Calculated properties

Li2Ba2HfS5 (space group C2/m)
functional: r2SCAN
atomic volume: 23.4 Å³/atom

hexagonal SrIn2As2 (space group P6_3/mmc)
functional: HSE06
calculated band gap: 0.20 eV